{"formula": "ferroelectric orthorhombic HfO₂", "case": "missing O atom adjacent to an Y-on-Hf substitution (v_{O}–Y_{Hf}), charge 0, spin 1/2, on the O site with 3 Hf at a mean 2.10 Å, about C1 symmetry, nucleus: Hf with 7 O at 2.04 to 2.26 Å, 3.51 Å from the atom with the most spin", "xc": "r²SCAN on HSE06 geometries", "remark": "hardly checked against measurements for such a metal; the electron may be partly the host's own; the orbital term is left out, and may be large; the isotropic part lacks core polarization", "¹⁷⁷Hf Fermi contact hyperfine interaction [MHz]": 20.1, "dipolar ¹⁷⁷Hf hyperfine coupling constant T (A∥ = a_iso + 2T) [MHz]": 0.59}